Simulation summary

When the reaction BH2* + H* → BH* + H2(g) (elimination from an adsorbed fragment; the group's H leaves with the other site's H) at the two atoms of one dimer (Si-BH2 and Si-H) on otherwise hydrogen-covered silicon (001)-(2×1) surface (surface cell area 2.36 nm²) is calculated with r2SCAN+rVV10 (remark: the path's product lies well above the lowest), the zero-point correction to ΔE_rxn, to the separated products is -0.19 eV.